Calculated properties

## InGaZnO4 (amorphous, quench rate = 3 K/ps), O atom (neighbours Ga at 1.85 Å (which has 4 O), Zn at 1.96 Å (3 O), Zn at 1.99 Å (5 O); 2.73 Å from the defect) at an O vacancy (charge +1; the missing O was bonded to 1 In, 1 Ga and 1 Zn; nearest metals In at 1.8 Å, Ga at 2.2 Å, Zn at 2.2 Å, Zn at 2.8 Å and Ga at 3.0 Å)
HSE06 on r2SCAN geometries results
remark: a learned potential made the glass; it may ionize in a larger cell; this form is never the stable one in HSE06
s-channel spin population in the atom's projector augmented-wave sphere: 0.010 electrons
on-site p spin magnetisation within the PAW radius: 0.042 electrons

## Ga-Zn-O in the amorphous phase (Ga:Zn at. ratio 5:1), Ga atom (neighbours O at 1.91, 1.92, 2.00 and 2.02 Å; nearest metal Ga at 2.87 Å; 1.79 Å from the defect) with the most spin in its sphere at an O vacancy (charge +1; the missing O was bonded to 2 Ga and 1 Zn; nearest metals Ga at 1.8 Å, Ga at 2.1 Å, Zn at 2.4 Å, Ga at 2.8 Å and Ga at 3.2 Å)
HSE06 on r2SCAN geometries results
remark: a learned potential made the glass; this form is never the stable one in HSE06
s-channel spin population in the atom's projector augmented-wave sphere: 0.131 electrons
on-site p spin magnetisation within the PAW radius: 0.069 electrons
d-orbital spin population in the atom's PAW sphere: 0.008 electrons